DFT results

According to r2SCAN meta-GGA, As_Te (next to 4 Cd) in Mg3Cd3Se4Te2 (P3m1, trigonal) (1 out of 8) has a lattice constant a of 4.355 Å, a lattice constant c of 21.51 Å, a mean distance from the doped site to its 4 nearest neighbours of 2.599 Å and a change in volume per atom of -1.106 %.
According to HSE06 hybrid DFT, GaB4P5 (P1) has a lattice constant a of 5.771 Å, a lattice constant b of 8.130 Å and a lattice constant c of 8.843 Å.
According to r2SCAN meta-GGA, Ti4InGeN2 (P-6m2, hexagonal) has a lattice constant a of 3.048 Å, a lattice constant c of 13.45 Å, a density of 6.247 g/cm³, a mean distance to the nearest neighbour of 2.277 Å and a shortest distance between two atoms of 2.079 Å.
At the r2SCAN meta-GGA level, Ag2HgGeSSe3 (Cm, monoclinic) shows a lattice constant a of 8.241 Å, a lattice constant b of 8.306 Å and a lattice constant c of 7.236 Å.
According to r2SCAN meta-GGA, PbZrO3 (P21/c, monoclinic) has a lattice constant a of 7.128 Å, a lattice constant b of 5.564 Å and a lattice constant c of 7.652 Å.
At the r2SCAN meta-GGA level, MnFe2Ga (Immm, orthorhombic) shows a lattice constant a of 3.197 Å, a lattice constant b of 3.966 Å, a lattice constant c of 8.087 Å, a density of 7.655 g/cm³, a mean distance to the nearest neighbour of 2.547 Å and a shortest distance between two atoms of 2.547 Å.
At the DFT (PBEsol) level, S_O in RbGdO2 (R-3m, rhombohedral) (1 out of 14) shows a lattice constant a of 3.556 Å, a lattice constant c of 19.70 Å, a mean distance from the doped site to its 3 nearest neighbours of 2.733 Å and a change in volume per atom of 3.981 %.
At the r2SCAN meta-GGA level, K5AuBi2 (R-3m) shows a lattice constant a of 6.029 Å and a lattice constant c of 29.40 Å.
According to r²SCAN+D3(BJ), ordered Hf0.5Zr0.5STe (C2/m, monoclinic) (remark: doubtful: a label or description may not fit the structure that was computed) has a lattice constant a of 6.564 Å.
According to rVV10, Bi_Nb (site 1 of 2) in ZrNb2MoS8 (P3m1, trigonal) (1 out of 6) has a lattice constant a of 3.442 Å, a lattice constant c of 24.64 Å, a mean distance from the doped site to its 6 nearest neighbours of 2.808 Å and a change in volume per atom of 3.049 %.
At the r2SCAN meta-GGA level, Ru_Co in Mo2Ir3Co3 (P-6m2, hexagonal) (1 out of 9) shows a lattice constant a of 5.378 Å, a lattice constant c of 4.265 Å, a mean distance from the doped site to its 12 nearest neighbours of 2.677 Å and a change in volume per atom of 0.788 %.
According to r2SCAN meta-GGA, K2NaIrH6 (Fm-3m, cubic) has a lattice constant a of 8.020 Å.
According to rev-vdW-DF2, Re substituting for Ge in Ge2As2Te5 (P-3m1) (25% Re) has a lattice constant a of 4.121 Å, a lattice constant c of 16.51 Å, a mean distance from the doped site to its 6 nearest neighbours of 2.746 Å and a change in volume per atom of -2.335 %.
According to r2SCAN meta-GGA, Ba2PtPd (P21/m) has a lattice constant a of 6.229 Å, a lattice constant b of 4.678 Å, a lattice constant c of 8.799 Å, a density of 7.977 g/cm³, a mean distance to the nearest neighbour of 3.056 Å and a β of the conventional cell of 110.7 °.
At the r2SCAN meta-GGA level, Hg_Ag in ordered Rb1.5K0.5AgP (Pm, monoclinic) (1 out of 8) shows a lattice constant a of 6.381 Å, a lattice constant b of 6.076 Å, a lattice constant c of 6.562 Å and a change in volume per atom of 0.862 %.
According to r2SCAN meta-GGA, In_Mg in CaMg2Pt (Pnma, orthorhombic) (1 out of 16) has a lattice constant a of 7.927 Å, a lattice constant b of 7.931 Å, a lattice constant c of 5.667 Å, a mean distance from the doped site to its 12 nearest neighbours of 3.162 Å and a change in volume per atom of 0.038 %.
At the r2SCAN meta-GGA level, Ga_Cd in ordered Cd0.25Zn0.75Te (P1, triclinic) (1 out of 4) shows a lattice constant a of 4.380 Å, a lattice constant b of 7.651 Å, a lattice constant c of 7.623 Å, a mean distance from the doped site to its 4 nearest neighbours of 2.748 Å and a change in volume per atom of -0.025 %.
According to rVV10, Br_Se (next to 2 In, 1 Sb and 1 Se) in InSbSe4 (P2/m, monoclinic) (1 out of 16) has a lattice constant a of 5.730 Å, a lattice constant b of 3.991 Å, a lattice constant c of 6.962 Å, a mean distance from the doped site to its 4 nearest neighbours of 3.065 Å and a change in volume per atom of 1.526 %.
At the r2SCAN meta-GGA level, Ba2TiMoO6 (Fm-3m) shows a lattice constant a of 8.035 Å.
According to r2SCAN meta-GGA, Zr_Ti in Ti2In5 (P4/mbm, tetragonal) (x_Zr = 12.5%) has a lattice constant a of 10.07 Å, a lattice constant c of 3.004 Å, a mean distance from the doped site to its 12 nearest neighbours of 3.057 Å and a change in volume per atom of 1.372 %.
According to r2SCAN meta-GGA, S_P (next to 3 Ti and 3 V) in TiV3C2P2 (P3m1, trigonal) (1 out of 8) has a lattice constant a of 3.101 Å, a lattice constant c of 10.93 Å, a mean distance from the doped site to its 6 nearest neighbours of 2.466 Å and a change in volume per atom of 0.074 %.
At the r2SCAN meta-GGA level, Ga_In in BaAu2InBi (I-4m2, tetragonal) (1 out of 5) shows a lattice constant a of 4.750 Å, a lattice constant c of 12.14 Å, a mean distance from the doped site to its 4 nearest neighbours of 2.737 Å and a change in volume per atom of -1.013 %.
According to r2SCAN meta-GGA, P_B in AlB2-type CrB2 (x_P = 6.25%) has a lattice constant a of 3.027 Å, a lattice constant c of 3.117 Å, a mean distance from the doped site to its 3 nearest neighbours of 1.863 Å and a change in volume per atom of 5.172 %.
According to r2SCAN meta-GGA, I_Br in Cs2OsCl5Br (I4mm, tetragonal) (1 out of 4) has a lattice constant a of 7.442 Å, a lattice constant c of 10.36 Å, a mean distance from the doped site to its nearest neighbour of 2.673 Å and a change in volume per atom of 1.927 %.